Computed values

delafossite CuInO2, As atom occupying an O lattice site (AsO), 1 in 14
functional: rev-vdW-DF2
remark: doubtful: it includes the strain energy of another functional's geometry
substitution energy: 5.18 eV

ordered YCu2Ga0.5Al1.5 (space group C222), Ge atom occupying an Al lattice site (GeAl) (4-fold site), 1 in 9
functional: r2SCAN
substitution energy: 0.05 eV

La2BiTe (space group R-3m), Se atom occupying a Te lattice site (SeTe), 1 in 7
functional: r²SCAN+SOC
remark: doubtful: it includes the strain energy of another functional's geometry
substitution energy: -0.59 eV

PdGaAl (space group I4mm), Sn atom occupying a Ga lattice site (SnGa), 1 in 9
functional: r2SCAN
substitution energy: 1.05 eV

wurtz-stannite Ag2CdSiS4, Bi atom occupying a S lattice site (BiS) (site 1 of 3), 1 in 16
functional: HSE06
substitution energy: 2.59 eV

AgInSe2 (space group R-3m), Sr atom occupying an In lattice site (SrIn), 1 in 7
functional: r2SCAN
substitution energy: -2.59 eV

Sc2S3 (space group Fddd), Ga substituting for Sc (site 2 of 2), 1 in 16
functional: PBEsol
substitution energy: 4.15 eV

Na6WP4 (space group P63mc), S substituting for P (7-fold site), 1 in 16
functional: r2SCAN
substitution energy: -0.80 eV